Simulation summary

Q: What does DFT (r2SCAN) give for C on O's site next to La on Zr's site in monoclinic ZrO2 (P21/c) (charge -1, at a 4-fold site of O, C1 symmetry, local vibrational mode: the only one, an asymmetric Zr-C-Zr stretch)?
A: The share of the mode's kinetic energy (on the defect's C) is 0.81 and the share of the mode's kinetic energy (on a Zr 2.10 Å from the defect's C) is 0.02.

Q: What does DFT (r2SCAN) give for the magnesium-boron pair (Mg_Ga–B_Ga) in ZB gallium monoarsenide (charge -1, Cs symmetry, local vibrational mode: the highest of 6)?
A: The share of the mode's kinetic energy (on the defect's B) is 0.94, the share of the mode's kinetic energy (on an As 2.14 Å from the defect's B) is 0.04 and the angle of the motion from a ⟨110⟩ direction (for the defect's B) is 9 degrees.

Q: What does DFT (r2SCAN) give for C on O's site next to La on Hf's site in monoclinic HfO2 (P21/c) (charge +3, at a 3-fold site of O, C1 symmetry, local vibrational mode: the 2nd highest of 3, mainly a stretch of O-C)?
A: The share of the mode's kinetic energy (on the defect's C) is 0.67, the share of the mode's kinetic energy (on an O 1.32 Å from the defect's C) is 0.28 and the share of the mode's kinetic energy (on an O 1.30 Å from the defect's C) is 0.03.

Task: estimate the DFT (r2SCAN) result for the nitrogen-germanium pair (N_i–Ge_Ga) in wurtzite gallium mononitride (No. 186) (charge +1, C1 but nearly Cs symmetry, local vibrational mode: the highest of 4, mainly a stretch of N-N).
Answer: share of the mode's kinetic energy (on the defect's N) 0.51, share of the mode's kinetic energy (on an N 1.34 Å from the defect's N) 0.49 and angle of the motion from the c axis (for the defect's N) 50 degrees